Simulation summary

underdense amorphous InGaZnO<sub>4</sub> of density 5.24 g/cm³, Zn atom (bonded to 4 O; 3.42 Å from the defect) at an O vacancy (charge +2; the missing O was bonded to 1 In, 1 Ga and 1 Zn; nearest metals Zn at 2.2 Å, Ga at 3.0 Å, Zn at 3.4 Å, In at 3.4 Å and Zn at 3.4 Å) by DFT-r2SCAN (remark: such values missed their lab check; a learned potential made the glass; the structure isn't a minimum in HSE06; includes a lasting rearrangement of the glass) => ⁶⁷Zn quadrupolar coupling constant C_Q 26.5 MHz, electric-field-gradient (EFG) asymmetry η 0.70